Task: estimate the ωB97M-V//ωB97X-D3(BJ) result for gaseous Mg(OMe)2 (name: dimethoxomagnesium).
Answer: cation relaxation energy (E_relaxed − E_neutral geometry) -0.25 eV

Q: What does ωB97M-V//ωB97X-D3(BJ) give for gaseous Ti(NH2)3(NMe2) (name: triamido(dimethylamido)titanium)?
A: The cation relaxation energy (E_relaxed − E_neutral geometry) is -0.96 eV.

Q: What does ωB97M-V//ωB97X-D3(BJ) give for gaseous Sc(OH)2 (name: dihydroxoscandium)?
A: The cation relaxation energy (E_relaxed − E_neutral geometry) is -0.14 eV and the ΔE_relax (anion, neutral geometry → anion geometry) is -0.02 eV.

Task: estimate the ωB97M-V//ωB97X-D3(BJ) result for gaseous InBr2 (name: indium dibromide).
Answer: cation relaxation energy (E_relaxed − E_neutral geometry) -0.96 eV and ΔE_relax (anion, neutral geometry → anion geometry) -0.59 eV

Q: What does ωB97M-V//ωB97X-D3(BJ) give for gaseous GaCl(OiPr) (name: chloro(isopropoxo)gallium) (remark: the ion is at best metastable)?
A: The cation relaxation energy (E_relaxed − E_neutral geometry) is -1.12 eV.

Q: What does ωB97M-V//ωB97X-D3(BJ) give for gaseous BMe(OtBu) (name: (tert-butoxo)(methyl)boron)?
A: The cation relaxation energy (E_relaxed − E_neutral geometry) is -1.72 eV.

Task: estimate the ωB97M-V//ωB97X-D3(BJ) result for gaseous RuCpEt(CO)2 (name: dicarbonyl(cyclopentadienyl)(ethyl)ruthenium).
Answer: cation relaxation energy (E_relaxed − E_neutral geometry) -0.54 eV

Task: estimate the ωB97M-V//ωB97X-D3(BJ) result for gaseous VBr (name: vanadium monobromide) (remark: not a one-electron transition, so may not be a spectrum's first strong band).
Answer: cation relaxation energy (E_relaxed − E_neutral geometry) -0.08 eV

Task: estimate the ωB97M-V//ωB97X-D3(BJ) result for gaseous TaMe4 (name: tetramethyltantalum) (remark: a structure keeps a stray imaginary mode).
Answer: cation relaxation energy (E_relaxed − E_neutral geometry) -0.45 eV and ΔE_relax (anion, neutral geometry → anion geometry) -0.15 eV

Task: estimate the ωB97M-V//ωB97X-D3(BJ) result for gaseous Ti(NMe2)2 (name: bis(dimethylamido)titanium).
Answer: cation relaxation energy (E_relaxed − E_neutral geometry) -0.13 eV

Q: What does ωB97M-V//ωB97X-D3(BJ) give for gaseous HfCl4(OMe2) (name: tetrachloro(dimethyl ether)hafnium)?
A: The cation relaxation energy (E_relaxed − E_neutral geometry) is -1.13 eV and the ΔE_relax (anion, neutral geometry → anion geometry) is -0.39 eV.

Q: What does ωB97M-V//ωB97X-D3(BJ) give for gaseous BH(CO) (name: carbonylhydridoboron)?
A: The cation relaxation energy (E_relaxed − E_neutral geometry) is -0.20 eV and the ΔE_relax (anion, neutral geometry → anion geometry) is -0.08 eV.